DFT results

At the HSE06 on r2SCAN geometries level, a Zn atom (bonded to 4 O; 3.95 Å from the defect) at an O vacancy (charge 0; the missing O was bonded to 1 In, 1 Ga and 1 Zn; nearest metals Ga at 1.5 Å, Zn at 1.8 Å, In at 1.8 Å, In at 3.4 Å and Zn at 3.4 Å) in amorphous InGaZnO4 (cooled at 3 K/ps) (remark: such values missed their lab check; a learned potential made the glass) shows a nuclear quadrupole coupling constant C_Q of ⁶⁷Zn of -21.7 MHz.